Computed values

When an O atom (bonded to 1 In and 2 Ga; 3.96 Å from the defect) at an O vacancy holding one H (charge +1; as H on metal; the missing O was bonded to 1 In, 1 Ga and 1 Zn; nearest metals Zn at 1.8 Å, In at 2.0 Å, Ga at 2.8 Å, Zn at 3.0 Å and Zn at 3.3 Å) in low-density a-InGaZnO4 model with ρ = 5.24 g·cm⁻³ is calculated with LAK on r2SCAN geometries (remark: such values missed their lab check; a learned potential made the glass; the structure isn't a minimum in HSE06), the oxygen-17 quadrupolar coupling C_Q is 5.46 MHz.